Computed values

crystal & system & functional & remark & bond dissociation energy (BDE) at 0 K [eV] \\
\hline
cleavage of the BaCl–Cl bond in gas-phase BaCl$_{2}$ & - & CCSD(T)//ωB97X-D3(BJ) & not checked against measurements & 4.94 \\
the gas-phase dissociation SiH2FCl → SiHFCl + H & - & B2GP-PLYP-D3(BJ)//ωB97X-D3(BJ) & not checked against measurements & 3.90 \\
gas-phase dissociation MoO2Cl2(NHMe2) → MoO2Cl(NHMe2) + Cl & - & ωB97M-V//ωB97X-D3(BJ) & not checked against measurements & 3.23 \\
reaction TaCl$_{5}$(PH$_{3}$)(g) → TaCl$_{5}$(g) + PH$_{3}$(g) & - & B2GP-PLYP-D3(BJ)//ωB97X-D3(BJ) & not checked against measurements & 0.77 \\
the gas-phase dissociation SnH3(NHtBu) → SnH2(NHtBu) + H & - & B2GP-PLYP-D3(BJ)//ωB97X-D3(BJ) & not checked against measurements & 2.96 \\
gas-phase dissociation Ru(C4H6)(CO) → Ru(CO) + 1,3-C4H6 & ligand: butadiene & B2GP-PLYP-D3(BJ)//ωB97X-D3(BJ) & not checked against measurements & 2.83 \\
cleavage of the CHF$_{2}$CH$_{2}$–H bond in gas-phase CH$_{3}$CHF$_{2}$ & parent molecule: 1,1-difluoroethane & B2GP-PLYP-D3(BJ)//ωB97X-D3(BJ) & not checked against measurements & 4.36 \\
gas-phase dissociation InEtCl2 → InCl2 + C2H5 & - & PBE0-D3(BJ)//ωB97X-D3(BJ) & not checked against measurements & 2.36 \\
vapor-phase dissociation of [AlBr$_{3}$]2 to two AlBr$_{3}$ molecules & - & ωB97M-V//ωB97X-D3(BJ) & not checked against measurements & 1.23 \\
the gas-phase dissociation SiCl3(OtBu) → SiCl2(OtBu) + Cl & - & ωB97M-V//ωB97X-D3(BJ) & not checked against measurements & 4.89 \\
gas-phase dissociation Ru(EtCp)Me → Ru(EtCp) + CH3 & - & B2GP-PLYP-D3(BJ)//ωB97X-D3(BJ) & not checked against measurements & 3.02 \\
the gas-phase dissociation n-C3F7I → C2F5 + CF2I & parent molecule: heptafluoro-1-iodopropane & B2GP-PLYP-D3(BJ)//ωB97X-D3(BJ) & not checked against measurements & 3.58 \\
the gas-phase dissociation PH2Cl → PH2 + Cl & - & PBE0-D3(BJ)//ωB97X-D3(BJ) & not checked against measurements & 3.30 \\
the gas-phase dissociation SiHMe2Cl → SiHMeCl + CH3 & - & CCSD(T)//ωB97X-D3(BJ) & not checked against measurements & 3.93 \\
reaction InCl(AsH$_{3}$)(g) → InCl(g) + AsH$_{3}$(g) & - & B2GP-PLYP-D3(BJ)//ωB97X-D3(BJ) & not checked against measurements & 0.21 \\
the gas-phase dissociation MoH2Cl4 → MoH2Cl3 + Cl & - & CCSD(T)//ωB97X-D3(BJ) & not checked against measurements; some of this molecule's thresholds have a large triples correction; the neutral has a lower form & 1.94 \\
cleavage of the SiBrI$_{2}$–I bond in gas-phase SiBrI$_{3}$ & - & PBE0-D3(BJ)//ωB97X-D3(BJ) & not checked against measurements & 2.82 \\
gas-phase dissociation Si(OH)2(OMe)2 → Si(OH)2(OMe) + OCH3 & - & CCSD(T)//ωB97X-D3(BJ) & not checked against measurements & 5.41 \\
gas-phase bond fission P$_{2}$H$_{4}$ → 2 PH$_{2}$ & parent molecule: diphosphane & PBE0-D3(BJ)//ωB97X-D3(BJ) & not checked against measurements & 2.41 \\
gas-phase dissociation Ni(EtCp)(OH) → Ni(EtCp) + OH & - & B2GP-PLYP-D3(BJ)//ωB97X-D3(BJ) & not checked against measurements & 3.56 \\
gas-phase dissociation InH3(NMe3) → InH3 + NMe3 & - & r2SCAN-D4//ωB97X-D3(BJ) & not checked against measurements & 0.94 \\
the gas-phase dissociation AlH3(NCMe) → AlH2(NCMe) + H & NCMe: acetonitrile & ωB97M-V//ωB97X-D3(BJ) & not checked against measurements & 3.41 \\
gas-phase dissociation Sn(OMe) → Sn + OCH3 & - & PBE0-D3(BJ)//ωB97X-D3(BJ) & not checked against measurements; an atom's spin-orbit lowering may be too small & 2.99 \\
the gas-phase dissociation IrCl(CO)3 → IrCl(CO)2 + CO & - & r2SCAN-D4//ωB97X-D3(BJ) & not checked against measurements & 1.55 \\